Simulation summary

| Formula | Space group | System | Functional | Remark | Result |
|---|---|---|---|---|---|
| Sc2Se3 | R-3 | Sn substituting for Sc (site 3 of 3), 1 in 16 | r²SCAN+D3(BJ)-ATM | - | net spin moment of the cell 0.995 μB; largest spin moment on one atom 0.184 μB |
| fcc Co | - | W at a substitutional site (WCo), substituted fraction x = 1/27 | LDA (VWN) | doubtful | net spin moment of the cell 37.79 μB |
| Li₂O | Pnma | substitutional P impurity at the O site (PO), 6.25% P-doped | v2-sregTM | - | net spin moment of the cell 0.998 μB; largest spin moment on one atom 0.310 μB |
| RbInP | C2/m | neutral In vacancy, 36-atom cell | DFT-PBEsol | doubtful | net spin moment of the cell 0.499 μB; largest spin moment on one atom 0.126 μB |
| perovskite YTiO₃ | - | substitutional Ge impurity at the O site (GeO) (4-fold site), substituted fraction x = 1/24 | r²SCAN+D3(BJ) | - | net spin moment of the cell 6 μB; largest spin moment on one atom 0.637 μB |
| In2NP | P3m1 | Sn substituting for P (site 3 of 4), 25% Sn | SOGGA | doubtful | net spin moment of the cell 0.166 μB; largest spin moment on one atom 0.054 μB |
| CaOBr | - | Te substituting for Br in a sheet, 1 in 8 | DFT-r2SCAN | - | net spin moment of the cell 1 μB; largest spin moment on one atom 0.641 μB |
| AlB2N3 | Pm | neutral N vacancy (site 2 of 6), 48-atom cell | AM05 | - | net spin moment of the cell 0.996 μB; largest spin moment on one atom 0.145 μB |
| FeRh₄ | I4/mmm | neutral Rh vacancy (VRh) (next to 12 Rh), 25 atoms per supercell | DFT-r2SCAN | not the ground state; doubtful | net spin moment of the cell 19.26 μB |
| K6Fe2O5 | Cm | S substituting for O (site 2 of 3), 1 in 10 | r²SCAN+rVV10 | - | net spin moment of the cell 0.000 μB; largest spin moment on one atom 3.309 μB |
| Ti₂Pd₂GaBi | I-42d | neutral antisite Ti on the Pd sublattice (TiPd), 24 atoms per supercell | r²SCAN+D3(BJ) | doubtful: the moment doesn't fit the electron count, so bands are partly filled on this k-mesh | net spin moment of the cell 4.332 μB; largest spin moment on one atom 1.235 μB |
| stannite-type SnZnCu2S4 | - | Re incorporated on the Sn sublattice, substitution level 1/5 | DFT-PBEsol | - | net spin moment of the cell 1.074 μB; largest spin moment on one atom 0.472 μB |
| Mo₃VSeTe₇ | P3m1 | substitutional I impurity at the Te site (I_Te) (site 6 of 7), substituted fraction x = 1/21 | DFT (LDA) | doubtful: the moment doesn't fit the electron count, so bands are partly filled on this k-mesh | net spin moment of the cell 1.566 μB; largest spin moment on one atom 0.587 μB |
| ZnAl2O4 spinel | Fd-3m | Zr substituting for Zn, 1 in 8 | DFT-PBEsol | doubtful: the moment doesn't fit the electron count, so bands are partly filled on this k-mesh | net spin moment of the cell 1.481 μB; largest spin moment on one atom 0.556 μB |
| PtBr₂I₂ | C2/m | substitutional Te impurity at the Br site (TeBr), substituted fraction x = 1/10 | DFT (LDA) | - | net spin moment of the cell 1.039 μB; largest spin moment on one atom 0.355 μB |
| InGa₂Al₃P₆ | P3m1 | neutral Ga vacancy (VGa) (site 2 of 2), 48 atoms per supercell | DFT-r2SCAN | doubtful: the moment doesn't fit the electron count, so bands are partly filled on this k-mesh | net spin moment of the cell 1.222 μB; largest spin moment on one atom 0.396 μB |
| MnSb₂S₄ | P-1 | substitutional N impurity at the S site (NS) (site 2 of 4), substituted fraction x = 1/16 | TM | not the ground state | net spin moment of the cell 19 μB; largest spin moment on one atom 4.290 μB |
| SnSb₂Te₄ | R-3m | substitutional Mo impurity at the Sb site (MoSb), substituted fraction x = 1/8 | DFT-r2SCAN | - | net spin moment of the cell 3 μB; largest spin moment on one atom 2.374 μB |
| Sr₂As | I4/mmm | neutral Sr vacancy (VSr) (9-fold site), 30 atoms per supercell | DFT-r2SCAN | doubtful: the moment doesn't fit the electron count, so bands are partly filled on this k-mesh | net spin moment of the cell 1.111 μB; largest spin moment on one atom 0.047 μB |
| Mg3HgZn4Te8 | P3m1 | neutral Zn vacancy (site 1 of 4), 48-atom cell | DFT-r2SCAN | doubtful: the moment doesn't fit the electron count, so bands are partly filled on this k-mesh | net spin moment of the cell 1.535 μB; largest spin moment on one atom 0.179 μB |
| NaBiHf₂O₆ | R3 | substitutional N impurity at the O site (NO) (2-fold site), substituted fraction x = 1/18 | DFT-r2SCAN | - | net spin moment of the cell 1 μB; largest spin moment on one atom 0.474 μB |
| Cd₂Zn₄SeTe₅ | P3m1 | neutral Cd vacancy (VCd) (site 1 of 2), 36 atoms per supercell | r²SCAN+D3(BJ) | doubtful: the moment doesn't fit the electron count, so bands are partly filled on this k-mesh | net spin moment of the cell 0.625 μB; largest spin moment on one atom 0.084 μB |
| La₃CuO₆ | Cmc2₁ | neutral O vacancy (VO) (site 4 of 4), 40 atoms per supercell | DFT-PBEsol | - | net spin moment of the cell 6 μB; largest spin moment on one atom 0.770 μB |
| In₂PAs | P3m1 | substitutional Si impurity at the P site (SiP) (site 3 of 4), substituted fraction x = 1/12 | r²SCAN+D4 | doubtful | net spin moment of the cell 0.234 μB; largest spin moment on one atom 0.032 μB |
| Ag2HgSnS2Se2 | Fmm2 | As substituting for S, 25% As | DFT-HSE06 | doubtful | net spin moment of the cell 0.000 μB; largest spin moment on one atom 0.000 μB |
| hexagonal La₂O₃ | P-3m1 | substitutional Si impurity at the O site (SiO) (6-fold site), 11.1% Si-doped | optB88-vdW | - | net spin moment of the cell 2 μB; largest spin moment on one atom 1.234 μB |
| BaMgF₄ | Cmcm | substitutional Cu impurity at the Mg site (CuMg), substituted fraction x = 1/4 | DFT-PBEsol | - | net spin moment of the cell 1 μB; largest spin moment on one atom 0.730 μB |
| K₃PtH₅ | P4/mbm | substitutional Au impurity at the Pt site (AuPt), substituted fraction x = 1/4 | SCAN | - | net spin moment of the cell 1 μB; largest spin moment on one atom 0.080 μB |
| CuAl₂O₄ | Fd-3m | substitutional Cl impurity at the O site (ClO), 3.12% Cl-doped | HISS | - | net spin moment of the cell 7 μB; largest spin moment on one atom 0.832 μB |
| CdZn₃Se₂Te₂ | Amm2 | substitutional Bi impurity at the Te site (BiTe) (next to 2 Cd and 2 Zn), substituted fraction x = 1/8 | DFT-r2SCAN | - | net spin moment of the cell 1 μB; largest spin moment on one atom 0.235 μB |
| L12 FePd₃ | - | substitutional Si impurity at the Pd site (SiPd), substituted fraction x = 1/24 | DFT-r2SCAN | doubtful | net spin moment of the cell 34.37 μB |
| Ba₂Ag₅BiS₆ | C2/m | substitutional As impurity at the S site (AsS) (next to 3 Ag, 2 Ba and 1 Bi), 8.33% As-doped | DD-RSH-CAM | doubtful | net spin moment of the cell 0.000 μB; largest spin moment on one atom 0.000 μB |